Computed values

Sc4Te3Se3 (C2)
functional: AM05
remark: doubtful: it includes the strain energy of another functional's geometry
energy of mixing from Sc2Te3 and Sc2Se3 in the R-3c structure: 31.08 meV/atom

Sc4TeSe5 (C2)
functional: PBEsol
energy of mixing from Sc2Te3 and Sc2Se3 in the R-3c structure: 13.71 meV/atom
hole mass (harmonic mean over directions): 0.313 m_e

Sc4Te5Se (C2)
functional: HSE06
energy of mixing from Sc2Te3 and Sc2Se3 in the R-3c structure: 13.61 meV/atom